{"formula": "reaction of adsorbed cyclo[C(C(CH)(CH₃))CHCHC(CH₃)CHCH] with adsorbed O to adsorbed cyclo[C(C(CH)(CH₃))CHCHC(CH₂)CHCH] and OH on Ru(101̄1)", "xc": "harmonic transition-state theory on rev-vdW-DF2", "remark": "this method missed its lab check on barriers", "base-10 logarithm of the per-site forward rate constant in s⁻¹ at 200 °C and unit coverages": 2.9, "base-10 logarithm of the per-site forward rate constant in s⁻¹ at 300 °C and unit coverages": 4.6, "base-10 logarithm of the per-site forward rate constant in s⁻¹ at 400 °C and unit coverages": 5.8, "log₁₀(k_−1/s⁻¹), reverse step, per site with θ = 1 for each reacting adsorbate, T = 300 °C": 4.4}